First-principles data

[r²SCAN with semicore states] amorphous indium gallium oxide with an atomic In:Ga ratio of 1:1, O atom (bonded to 1 In and 2 Ga at 1.82 to 2.11 Å) (the higher in coupling of 2 such), melt-quench model no. 7, without defects (remark: such values missed their lab check; a learned potential made the glass): electric quadrupole coupling constant C_Q of the O-17 nucleus = 5.61 MHz
[DFT-r2SCAN] amorphous indium zinc oxide with an atomic In:Zn ratio of 1:2, O atom (bonded to 1 In and 2 Zn; to 1 In and 3 Zn without the defect; 1.75 Å from the defect) at interstitial H (charge +1; as a hydroxyl; nearest metals Zn at 2.3 Å, Zn at 2.5 Å, Zn at 2.5 Å, In at 2.6 Å and Zn at 2.7 Å) (remark: such values missed their lab check; a learned potential made the glass): electric quadrupole coupling constant C_Q of the O-17 nucleus = 4.83 MHz, asymmetry η_Q of the quadrupole coupling tensor = 0.07
[DFT-r2SCAN] amorphous phase of In-Ga-Zn-O with 2:3:1 cation stoichiometry, O atom (bonded to 2 Ga and 1 Zn; 3.09 Å from the defect) at an O vacancy (charge 0; the missing O was bonded to 2 In, 1 Ga and 1 Zn; nearest metals Zn at 1.6 Å, Ga at 1.7 Å, In at 2.4 Å, In at 2.6 Å and In at 3.5 Å) (remark: such values missed their lab check; a learned potential made the glass): electric quadrupole coupling constant C_Q of the O-17 nucleus = 4.79 MHz, asymmetry η_Q of the quadrupole coupling tensor = 0.22
[HSE06 on r²SCAN geometries] amorphous indium gallium oxide with an atomic In:Ga ratio of 1:5, O atom (bonded to 1 In and 2 Ga; 2.82 Å from the defect) at an O vacancy (charge +2; the missing O was bonded to 1 In and 2 Ga; nearest metals Ga at 2.5 Å, In at 2.7 Å, In at 3.4 Å, Ga at 3.6 Å and Ga at 3.7 Å) (remark: such values missed their lab check; a learned potential made the glass; includes a lasting rearrangement of the glass): electric quadrupole coupling constant C_Q of the O-17 nucleus = 5.38 MHz